Crystal; Case; Theory; Remark; Result
Si32C16O48H32 supercell representing OSG (SiCOH) with one CH2 bridge per three oxygen bridges; one H2O molecule, transition state with closest guest–host pair H···O at 1.89 Å, in one cell's bottleneck centred 1.75 Å from the nearest atom of the glass without the guest; r²SCAN+rVV10; the glass is a bond-switching model; "Bader charge of the molecule 0.00 e; longest bond length in the molecule 0.972 Å; largest displacement of an atom of the glass 0.49 Å; strain energy of the glass 0.11 eV"
hydrogenated amorphous silicon carbon nitride (SiCN:H) with 21 at.% H (model composition Si46N32C26H28); one H2O molecule, static, min.-energy site, 1 cell, d(center–nearest atom) = 1.9 Å in pristine glass, min. contact d(H···H) = 1.59 Å; r²SCAN+rVV10; "the glass is a bond-switching model; for the intact gas, which may also react with the glass"; "Bader charge of the molecule -0.04 e; longest bond length in the molecule 0.977 Å; largest displacement of an atom of the glass 0.19 Å; strain energy of the glass 0.06 eV"
SiO2 (amorphous); one CO2 molecule, solute at rest in its lowest-energy site in one amorphous cell, centred 3.09 Å from the nearest atom of the solute-free host, minimum solute–host separation r(C–O) = 3.06 Å; r²SCAN+rVV10; a learned potential made the glass; "Bader charge of the molecule -0.02 e; longest bond length in the molecule 1.170 Å; largest displacement of an atom of the glass 0.08 Å; strain energy of the glass 0.01 eV"
Si4O5N2 (amorphous); one HF molecule, solute at rest in its lowest-energy site in one amorphous cell, centred 2.69 Å from the nearest atom of the solute-free host, minimum solute–host separation r(H–N) = 1.73 Å; r²SCAN+rVV10; "a learned potential made the glass; for the intact gas, which may also react with the glass"; "Bader charge of the molecule -0.06 e; bond length in the molecule 0.963 Å; largest displacement of an atom of the glass 0.05 Å; strain energy of the glass 0.06 eV"
SiOₓ glass (x = 1.75, simulated as Si40O70); one H2 molecule, at the top of the barrier for crossing a ring of 7 Si and 6 O at one periodic cell's bottleneck, centred 2.45 Å from the nearest atom of the undisturbed structure, closest gas–glass contact H–O 2.58 Å; r²SCAN+rVV10; the glass is a bond-switching model; "Bader charge of the molecule 0.01 e; bond length in the molecule 0.740 Å; largest displacement of an atom of the glass 0.12 Å; strain energy of the glass 0.03 eV"
amorphous SiOC (9 at.% C, no H, modeled as Si42C10O64); one Cl2 molecule, solute at rest in its lowest-energy site in one amorphous cell, centred 3.28 Å from the nearest atom of the solute-free host, minimum solute–host separation r(Cl–O) = 2.73 Å; r²SCAN+rVV10; "the glass is a bond-switching model; for the intact gas, which may also react with the glass"; "Bader charge of the molecule -0.02 e; bond length in the molecule 1.989 Å; largest displacement of an atom of the glass 0.02 Å; strain energy of the glass 0.01 eV"
amorphous SiOCN (hydrogen content 11 at.%, cell composition Si40O40N18C10H14); one HCl molecule, solute at rest in its lowest-energy site in one amorphous cell, centred 2.77 Å from the nearest atom of the solute-free host, minimum solute–host separation r(H–O) = 1.99 Å; r²SCAN+rVV10; "the glass is a bond-switching model; for the intact gas, which may also react with the glass"; "Bader charge of the molecule 0.00 e; bond length in the molecule 1.297 Å; largest displacement of an atom of the glass 0.05 Å; strain energy of the glass 0.02 eV"
carbon-doped oxide (SiCOH) with two CH3 for every three Si (amorphous Si27C18O45H54 model); one NO molecule, solute at rest in its lowest-energy site in one amorphous cell, centred 2.71 Å from the nearest atom of the solute-free host, minimum solute–host separation r(O–H) = 2.61 Å; r²SCAN+rVV10; "the glass is a bond-switching model; the search can miss sites where the gas takes an electron or reacts"; "Bader charge of the molecule -0.02 e; share of the free molecule's spin that stays on it 0.99; bond length in the molecule 1.166 Å; largest displacement of an atom of the glass 0.59 Å; strain energy of the glass 0.01 eV"
amorphous sp² network of BN; one H2 molecule, solute at rest in its lowest-energy site in one amorphous cell, centred 2.88 Å from the nearest atom of the solute-free host, minimum solute–host separation r(H–N) = 2.68 Å; r²SCAN+rVV10; "the glass is a bond-switching model; for the intact gas, which may also react with the glass"; "Bader charge of the molecule -0.01 e; bond length in the molecule 0.749 Å; largest displacement of an atom of the glass 0.05 Å; strain energy of the glass 0.00 eV"
FSG (SiOF) with 7 at.% F (modeled as Si36F8O68); one NH3 molecule, transition state with closest guest–host pair H···O at 2.19 Å, in one cell's bottleneck centred 2.26 Å from the nearest atom of the glass without the guest; r²SCAN+rVV10; "the glass is a bond-switching model; a lower path may be missing"; "Bader charge of the molecule 0.04 e; longest bond length in the molecule 1.019 Å; largest displacement of an atom of the glass 0.52 Å; strain energy of the glass 0.53 eV"
hydrogenated amorphous silicon carbon nitride (SiCN:H) with 39 at.% H (model composition Si36N22C28H54); one Cl2 molecule, solute at rest in its lowest-energy site in one amorphous cell, centred 2.8 Å from the nearest atom of the solute-free host, minimum solute–host separation r(Cl–N) = 2.21 Å; r²SCAN+rVV10; "the glass is a bond-switching model; for the intact gas, which may also react with the glass; the gas is partly an ion, which semilocal DFT favours"; "Bader charge of the molecule -0.37 e; bond length in the molecule 2.203 Å; largest displacement of an atom of the glass 0.19 Å; strain energy of the glass 0.17 eV"
hydrogenated amorphous silicon carbide (a-SiC:H, 42 at.% H, Si40C44H60 cell); one CO molecule, solute at rest in its lowest-energy site in one amorphous cell, centred 2.08 Å from the nearest atom of the solute-free host, minimum solute–host separation r(C–H) = 2.01 Å; r²SCAN+rVV10; "the glass is a bond-switching model; for the intact gas, which may also react with the glass"; "Bader charge of the molecule -0.07 e; bond length in the molecule 1.140 Å; largest displacement of an atom of the glass 0.18 Å; strain energy of the glass 0.11 eV"
BPSG with an atomic ratio B:P:Si = 3:2:14 (modeled as Si28B6P4O75); one NO molecule, solute at rest in its lowest-energy site in one amorphous cell, centred 3.1 Å from the nearest atom of the solute-free host, minimum solute–host separation r(N–O) = 2.92 Å; r²SCAN+rVV10; "the glass is a bond-switching model; the search can miss sites where the gas takes an electron or reacts"; "Bader charge of the molecule -0.01 e; share of the free molecule's spin that stays on it 0.97; bond length in the molecule 1.164 Å; largest displacement of an atom of the glass 0.03 Å; strain energy of the glass 0.00 eV"
a-Si:H with C_H = 10 at.% (simulation cell: H12Si108); one H2 molecule, solute at rest in its lowest-energy site in one amorphous cell, centred 2.89 Å from the nearest atom of the solute-free host, minimum solute–host separation r(H–Si) = 2.66 Å; r²SCAN+rVV10; a learned potential made the glass; "Bader charge of the molecule -0.05 e; bond length in the molecule 0.753 Å; largest displacement of an atom of the glass 0.08 Å; strain energy of the glass 0.01 eV"
amorphous Al2O3; one N2 molecule, at one cell's bottleneck, in a ring of 5 Al and 5 O atoms, centred 0.79 Å from the nearest atom of the undisturbed glass, closest contact N to Al 2.18 Å, at the transition state; r²SCAN+rVV10; "a learned potential made the glass; bonds of the glass change; for the intact gas, which may also react with the glass; a lower path may be missing"; "Bader charge of the molecule -0.24 e; bond length in the molecule 1.128 Å; largest displacement of an atom of the glass 1.52 Å; strain energy of the glass 2.45 eV; strain energy that stays once the gas is removed 0.98 eV"
SiN:H (amorphous, H content 20 at.%, model Si44N62H26); one CH4 molecule, static, min.-energy site, 1 cell, d(center–nearest atom) = 2.1 Å in pristine glass, min. contact d(H···H) = 1.76 Å; r²SCAN+rVV10; the glass is a bond-switching model; "Bader charge of the molecule -0.01 e; longest bond length in the molecule 1.090 Å; largest displacement of an atom of the glass 0.23 Å; strain energy of the glass 0.15 eV"